DFT results

At the HSE06 hybrid DFT level, interstitial Na in alpha-Ga2O3 in R-3c (remark: a lower state may be missing; this method missed its lab check) shows a highest thermodynamically stable charge state of 1 e and a lower limit of the stable charge states of 0.00 e.

At the r2SCAN+rVV10 level, Si-alloyed polar Pca2₁ HfO2 with Si on 6.25% of cation sites ((001) film at 0% biaxial strain, one quasi-random Hf30Si2O64 cell, uniform polarization reversal with oxygen crossing the cation planes, through Pbcm) shows an average anion displacement during polarization switching, measured against the cations of 0.815 angstrom and an effective charge per anion over the polarization reversal path of -2.05 e.

At the DFT (PBEsol) level, the band of the twist of NH2 bonded to two Si (mixed with the Mo-N stretch of N bonded to Mo and Si; Si-N stretch of N bonded to Mo and Si; the lower in wavenumber of 2 such; one mode per cell) at the reacting site after the step N-MoF5* + NH3 → N-MoF4(NH2)* + HF (earlier: MoF6 binds at N-H and loses F as HF; one surface proton had also moved) on β-Si3N4(0001) with 6.0 NH2 and 6.0 NH per nm² (1.5 nm² cell) (remark: not checked against measurements; the product may have lower forms; rough, from few k-points) shows an IR intensity per cell summed over both in-plane directions of 100 km/mol.

At the scalar-relativistic Hartree-Fock level, the Tc + Os system (two neutral atoms in free space) (lowest electronic state found, head-on collision, by centre-of-mass energy) (remark: not checked against measurements; lacks spin-orbit coupling, which matters here) shows an apsis of the collision at 10 eV of 1.665 angstrom, an apsis of the collision at 30 eV of 1.412 angstrom and an apsis of the collision at 100 eV of 1.170 angstrom.

At the DFT-LDA level, w-AlN:Lu with Lu at 33.3% of cation sites ((0001) film at -1% biaxial strain, one quasi-random Al32Lu16N48 cell, single domain) (remark: not checked against measurements) shows a 33 component of the piezoelectric stress tensor e of 2.03 C m⁻², a 31 component of the piezoelectric stress tensor e of -0.76 C m⁻², a 15 component of the piezoelectric stress tensor e of -0.40 C m⁻² and a clamped-film piezoelectric coefficient e31,f of -1.92 C m⁻².

At the r2SCAN+rVV10 level, wurtzite GaN with Zn on 8.33% of the cation sites and Si on 8.33% of the cation sites ((0001) film at +2% biaxial strain, one quasi-random Ga40Zn4Si4N48 cell) shows a mean Born effective charge of nitrogen at right angles to the c axis of -2.66 e and a mean BEC of N along c of -2.77 e.

At the PBE0-D3(BJ)//ωB97X-D3(BJ) level, the gas-phase dissociative electron attachment e⁻ + SnMe3(dmae) → SnMe3 + dmae⁻ (dmae: 2-dimethylaminoethoxo) (remark: not checked against measurements) shows a thermodynamic threshold energy at 0 K of 1.77 eV.

At the r2SCAN + spin-orbit coupling + Boltzmann transport with a constant mean free path level, orthorhombic YAlGe in Cmcm (r2SCAN structure, axes a < c < b) (remark: not checked against measurements) shows an orbital MR (B ⊥ I, Bλ = 100 T nm, three-axis average) of 1.6 %, an orbital MR (B ⊥ I, Bλ = 1000 T nm, three-axis average) of 40 %, an orbital magnetoresistance with field parallel to current (average of three axes, B times mean free path = 100 T nm) of 0.54 % and an orbital magnetoresistance with field parallel to current (average of three axes, B times mean free path = 1000 T nm) of 14 %.

According to B3LYP-D4/C-PCM with no outer waters, [Sn(SO4)(H2O)3] dissolved in water (distorted seesaw, singlet, ligand bound by 1 sulfuryl O; ligand, in any protonation state: sulfate) has a highest harmonic vibrational frequency of 3818 cm⁻¹.

At the PBEsol (partly with r2SCAN force constants) + T-matrix and Boltzmann transport level, Ce on a lattice site (Ce_C) in cubic C in Fd-3m (charge +2, no free-carrier scattering, 1e20 defects/cm³) (remark: the same calculation in r2SCAN missed its lab check on dopants that give free carriers; from a small supercell, whose images affect the defect strongly) shows a κ_lat at room temperature with the defects modeled as pure mass disorder of 513 W/(m·K) and a phonon thermal conductivity at room temperature with defect-induced force-constant changes but no mass difference of 749 W/(m·K).

At the r2SCAN meta-GGA level, an O atom (bonded to 1 In, 1 Ga and 2 Zn; 2.94 Å from the defect) at interstitial H (charge -1; as H on metal; nearest metals In at 2.1 Å, In at 2.1 Å, Zn at 2.7 Å, Ga at 2.7 Å and In at 2.7 Å) in amorphous InGaZnO4 (a-InGaZnO4) (remark: not checked against measurements; a learned potential made the glass; usually not the lowest form at this charge; without the cell's charged background, about 0.2 eV higher per unit of positive charge; with the core hole its sign may differ) shows an initial-state oxygen 1s core-electron binding energy minus its mean value in the film without defects of 0.10 eV and an initial-state O 1s core-level binding energy shift relative to the same atom in the defect-free structure of -0.07 eV.

At the r2SCAN ΔSCF level, a Zn atom (with a share of the trapped electrons; neighbours O at 1.98, 1.98 and 1.99 Å; nearest metal In at 2.61 Å; 4.49 Å from the defect) at an O vacancy holding one H (charge -1; as H on metal; the missing O was bonded to 1 In, 1 Ga and 1 Zn; nearest metals Ga at 1.6 Å, In at 2.2 Å, Zn at 2.9 Å, In at 3.3 Å and In at 3.5 Å) in non-crystalline In–Ga–Zn oxide with [In]:[Ga]:[Zn] = 5:1:6 (remark: not checked against measurements; a learned potential made the glass; it may ionize in a larger cell; metals trap two of the electrons, and in HSE06 such forms are almost never as stable as charge +1; without the cell's charged background, about 0.2 eV higher per unit of positive charge) shows a XPS chemical shift ΔE_b of the Zn 2p level relative to its mean in the defect-free film of -0.50 eV.

At the transition-state theory on HSE06-D3(BJ)//r2SCAN+rVV10 level, the reaction SiH2Cl* + H* → SiH2* + HCl(g) (elimination from an adsorbed fragment; the group's Cl leaves with the other site's H) at the two atoms of one dimer (Ge-SiH2Cl and Ge-H) on 2×1-reconstructed Si(001), otherwise H-terminated (2.36 nm² cell) (remark: not checked against measurements; a lower path may exist) shows a log k (base 10, s⁻¹) relative to the beginning of the reaction pathway, T = 400 °C of -7.2, a log k (base 10, s⁻¹) relative to the beginning of the reaction pathway, T = 600 °C of -2.4, a log k (base 10, s⁻¹) relative to the beginning of the reaction pathway, T = 800 °C of 0.6 and a log k (base 10, s⁻¹) relative to the beginning of the reaction pathway, T = 1000 °C of 2.7.

At the TASK on r2SCAN geometries level, β-Ga2O3 (C2/m) with Si on 4.17% of the Ga sites (1.6×10²¹ cm⁻³) (periodic array of neutral dopants, site beside 4 O, at the undoped r2SCAN lattice, site symmetry m, no spin-orbit coupling) (remark: the same calculation in HSE06 missed its lab check) shows a height of the Fermi level above the valence band top of 5.282 eV, a shift of the absorption edge to higher energy of 1.239 eV, an electron effective mass from the plasma frequency of 0.497 m₀ and an intraband plasma frequency of 2.10 eV.

At the B2GP-PLYP-D3(BJ)//ωB97X-D3(BJ) level, the gas-phase dissociative ionization e⁻ + WCp(CO)2(NO) → WCp(CO)2⁺ + NO + 2 e⁻ (remark: not checked against measurements; a ground state's spin is unsure; spin-contaminated) shows a thermodynamic threshold energy at 0 K of 11.51 eV.

At the r2SCAN+rVV10 level, a tetragonal P4mm BaTiO3(001) slab between two TiN(001) contacts held at the same potential (16 cation planes thick, ending in TiO2 below and BaO above, rock-salt TiN strained to fit the film, abrupt single-domain model, polarized away from the top interface) (remark: not checked against measurements) shows an average out-of-plane polar cation–anion displacement in the bulk of 0.14 angstrom.

At the r2SCAN-D4//ωB97X-D3(BJ) level, gaseous Hf(NH3) (name: amminehafnium) (remark: the singlet is spin-contaminated, so the true gap is probably about twice this) shows a ΔE_elec(singlet − triplet) of 0.22 eV.

According to r2SCAN+rVV10, a cluster of 2 Ru atoms on the bare monoclinic HfO2(-111) surface (lowest form found, unreacted with the surface) (remark: this method missed its lab check) has a per-atom energy with the bulk metal as zero of 3.27 eV and an average energy per atom needed to remove all atoms of the cluster from the surface to vacuum as free atoms of 3.40 eV.

At the rev-vdW-DF2 level, the reaction Ti(NH2)Br* → Ti(NH)Br* + H* on N/Ti-terminated TiN(100) (remark: this method puts whole depositions too far uphill) shows an energy of reaction with all species adsorbed separately of 0.67 eV.

At the PW6B95-D3(BJ)//ωB97X-D3(BJ) level, the gas-phase reaction Ru(chd)(CO)2 + Si(OH)(OSiH3)3 → RuH(OSi(OSiH3)3)(chd)(CO)2 (second reactant: a molecular model of a lone silanol; surface modeled: silica; chd: 1,3-cyclohexadiene) (remark: not checked against measurements; the path may end in a higher isomer of the product) shows a 298 K reaction enthalpy of -37.8 kJ mol⁻¹.

At the r2SCAN-D4//ωB97X-D3(BJ) level, the gas-phase dissociation NbBr2 → NbBr + Br (remark: not checked against measurements) shows a bond strength (BDE, 0 K) of 4.34 eV.

At the RPBE//rev-vdW-DF2 level, the reaction BHF2* → BHF* + F* on Rh(111) (remark: only an estimate, as no saddle converged; a reactant or product has no intact minimum) shows a saddle-point energy with respect to the gaseous reactant of 0.73 eV.

At the rev-vdW-DF2//r2SCAN+rVV10 level, the reaction 1/2 H2(g) → H(surface) on bare Ir(111) following hydrogen adsorption, 11.8 × 10¹⁴ cm⁻² H added (0.76 nm² cell) (remark: r2SCAN+rVV10 missed its lab check) shows a cumulative average reaction energy up to this coverage, starting from zero of -0.40 eV and a mean ΔE_rxn from 7.9 nm⁻² up to this coverage of -0.29 eV.

According to r2SCAN+rVV10, a normal As-As bond close to the interface between Al2O3 and the As-terminated In0.5Ga0.5As(001) surface (1.2 Å into the In0.5Ga0.5As from interface 2, the lower As-terminated (001) face of In0.5Ga0.5As against Al2O3, total charge 0, reaction: As-As + H2O → As-OH + H-As) (remark: one path at one site in one model; an end point may not be fully relaxed; not checked against measurements) has a final-state energy on the reaction path, measured from the unreacted neutral site and isolated H2O of 0.16 eV.

At the DFT-LDA level, an antiparallel bilayer of SnS2 sliding from AbC AcB to AbC BaC stacking (at +4% biaxial strain, sites lettered from the bottom, anions in capitals) (remark: not checked against measurements) shows an energy per unit length of a shear soliton (FK model) of 0.868 eV/nm, an E_DW (tensile wall, FK model) of 1.361 eV/nm and a width of a tensile domain wall in the Frenkel–Kontorova model of 3.95 nm.

At the harmonic transition-state theory on RPBE//rev-vdW-DF2 level, decomposition of surface-bound SiCl2N(CH3)2 to SiClN(CH3)2* and Cl* on Ru/Si-terminated CsCl-type RuSi (110) shows a decadic logarithm of the forward rate coefficient in s⁻¹ at 200 °C of 7.4, a decadic logarithm of the forward rate coefficient in s⁻¹ at 300 °C of 8.5, a decadic logarithm of the forward rate coefficient in s⁻¹ at 400 °C of 9.2 and a log10 of the backward rate constant in site⁻¹ s⁻¹ at 300 °C and unit coverages of 9.3.

At the DD-r2SCAN level, the N-Cu pair (N_O–Cu_i) in low quartz (SiO2) (in its lowest form at each charge) (remark: not checked against measurements) shows a charge-state +1 relaxation volume, Fermi level pinned to the valence band edge of 13.5 Å3 and a trace of the relaxation volume tensor for q = +1, E_F at the CBM of 34.1 Å3.

At the r2SCAN+rVV10 level, a surface W atom (bonded to 2 H and 10 W; 0.1 Å above the adsorbate-free surface's top heavy atom) beside intact adsorbed H2 on clean W(110) surface (coverage 0.88 per nm²) (remark: partly dissociated, with a bond stretched by over 18%; at best metastable, as a reacted form is lower) shows an internuclear distance of the tungsten-hydrogen bond of 1.86 angstrom, a smallest bonded W–W distance of 2.74 angstrom and a longest W-W bond distance of 3.17 angstrom.

At the DFT (PBEsol) level, the P21/c monoclinic phase of ZrO2 with Sc dopants at 6.25% of cation sites and charge-neutralizing O vacancies at 1.56% of sites (clamped to the polar phase's (111) plane at +1% biaxial strain, in its own lowest orientation, one quasi-random Zr30Sc2O63 cell) (remark: not checked against measurements) shows an energy above the polar Pca2_1 film of 18.5 meV per formula unit.

According to r2SCAN meta-GGA, Al on Sn's site next to Sb on Sn's site in rutile SnO2 in P42/mnm (charge 0, atom: Sb with 6 O at 1.99 to 2.03 Å, part of the defect) has a ground-state q_Bader(Sb) of 3.03 e.

According to PBE0-D3(BJ)//ωB97X-D3(BJ), the gas-phase ion-pair formation e⁻ + PH(iPr) → PH⁻ + iPr⁺ + e⁻ (remark: not checked against measurements) has a thermodynamic threshold energy at 0 K of 9.01 eV.

According to ωB97M-V//ωB97X-D3(BJ), electron-impact ion-pair formation from gas-phase BCl(OH2) producing BCl⁻ and H2O⁺ (remark: not checked against measurements) has a thermodynamic threshold energy at 0 K of 12.71 eV.